First-principles data

vacancy-compensated Ga-doped Pca2₁ Hf$_{0.5}$Zr$_{0.5}$O$_2$, Ga on 6.25% of cation sites and vacancies on 1.56% of O sites, (001) layer under equibiaxial strain of +1%, one Hf$_{15}$Zr$_{15}$Ga$_2$O$_{63}$ special quasi-random cell, domain-wall-free switching through Pbcm with oxygen displaced across the cation layers by LDA (remark: not checked against measurements) -> barrier height for polarization switching 142.4 meV per formula unit, end-point energy difference of the switching path (final minus initial) at fixed dopant arrangement 6.3 meV per formula unit, P$_{sp}$ (half the switching charge along c) 70.7 μC/cm2
reaction Ti(CH3CH(CH3)O)* + H* → Ti* + CH3CH(CH3)OH* on Al-terminated γ-TiAl(110) by harmonic transition-state theory on optB88-vdW//rev-vdW-DF2 (remark: the same calculation in rev-vdW-DF2 missed its lab check on barriers; the saddle is only one stage's, and another may be higher; DFT didn't follow the whole path) -> log10 of the forward rate coefficient in s⁻¹ per surface site at 200 °C, for unit coverages of the reactants -11.9, log10 of the forward rate coefficient in s⁻¹ per surface site at 300 °C, for unit coverages of the reactants -7.4, log10 of the forward rate coefficient in s⁻¹ per surface site at 400 °C, for unit coverages of the reactants -4.2, log10 of the site-normalized backward rate constant in s⁻¹ at unit coverages, 300 °C 9.8
amorphous Ga2O3, O atom (bonded to 3 Ga; 3.04 Å from the defect) at interstitial H (charge +1; as a hydroxyl; nearest metals Ga at 2.3 Å, Ga at 2.6 Å, Ga at 2.7 Å, Ga at 2.8 Å and Ga at 2.9 Å) by r2SCAN (remark: such values missed their lab check; a learned potential made the glass; includes a lasting rearrangement of the glass) -> ¹⁷O quadrupolar coupling constant C_Q 5.82 MHz, quadrupolar asymmetry parameter η$_Q$ 0.67
Nd-doped rutile TiO$_2$ with 2 Nd replacing Ti and 1 O vacancy per 12 formula units, most stable of the configurations tested, unstressed P1 structure, axes as in ideal rutile with a ≤ b by LDA (remark: not checked against measurements; the rutile cell is partly reconstructed; the rutile cell can't hold a distortion that may lower it; an anion lies between two sites, so this means little; undoped rutile TiO2 comes out much too soft; includes local shifts around the defects) -> average polar shift of Ti in the a direction 0.077 angstrom, mean Ti polar displacement along the b axis 0.075 angstrom, average Ti polar off-centering along c 0.017 angstrom
gas-phase dissociative electron attachment e⁻ + InEt → In⁻ + C2H5 by ωB97M-V//ωB97X-D3(BJ) (remark: not checked against measurements; an atom's spin-orbit lowering may be too small) -> thermodynamic threshold energy at 0 K 1.69 eV
the reaction MoBr* → Mo* + Br* on Si-terminated tetragonal MoSi2(112) precovered with 12.1 O per nm², 1.24 nm² cell by harmonic transition-state theory on rev-vdW-DF2 (remark: this method missed its lab check on clean surfaces' barriers; the surface itself rearranges; the layer rearranges into a higher form than its reference, and a lower one may exist; the layer has a lower arrangement that the search missed; may include a further rebuilding of the surface) -> log10 k$_{fwd}$ (s⁻¹) at 200 °C 10.0, log10 k$_{fwd}$ (s⁻¹) at 300 °C 10.4, log10 k$_{fwd}$ (s⁻¹) at 400 °C 10.7
gas-phase dissociative ionization e⁻ + InEt2Cl → InEtCl + C2H5⁺ + 2 e⁻ by CCSD(T)//ωB97X-D3(BJ) (remark: not checked against measurements) -> thermodynamic threshold energy at 0 K 10.52 eV
gas-phase reaction SiH3(NiPr2) → SiH4 + iPrN=CMe2 by transition-state theory on PBE0-D3(BJ) (remark: not checked against measurements) -> log10 k$_{uni}$ (s⁻¹) in the high-pressure limit at 200 °C -18.3, log10 k$_{uni}$ (s⁻¹) in the high-pressure limit at 300 °C -12.8, log10 k$_{uni}$ (s⁻¹) in the high-pressure limit at 400 °C -9.0
amorphous In-Ga-Zn-O (In:Ga:Zn = 1:1:4), H atom (neighbours Zn at 1.73 Å (which has 4 O), Zn at 2.02 Å (5 O); nearest O at 2.45 and 2.50 Å) with the most spin in its sphere at interstitial H (charge 0; as H on metal; nearest metals Zn at 1.7 Å, Zn at 2.0 Å, Zn at 3.0 Å, Zn at 3.2 Å and In at 3.3 Å) by HSE06 on r²SCAN geometries (remark: a learned potential made the glass; the structure isn't a minimum in HSE06; this form is never the stable one in HSE06) -> s-orbital spin population in the atom's PAW sphere 0.252 electrons
IrGe (space group Pnma), geometry optimized at the r²SCAN level, axis convention b < a < c by r²SCAN+SOC -> mean Fermi velocity v$_F$ 5.40 ×10⁵ m/s
lone Cu adatom on a double pseudomorphic Ru layer supported on Cu(111) by RPBE (remark: not checked against measurements; the adatom is partly embedded, or the surface buckles under it; probably depends on the cell's size; the added element's arrangement is assumed) -> E$_d$ (hopping, easiest direction) 0.859 eV
O at the (11$\bar{2}$3)[1$\bar{1}$00] symmetric tilt grain boundary in hcp Ru, solute coverage of 1.21 nm⁻² by PBEsol (remark: the same calculation in r2SCAN missed its lab check) -> lowest segregation energy E$_{seg}$,min with respect to the most stable solute site in bulk Ru (negative if bound) -1.86 eV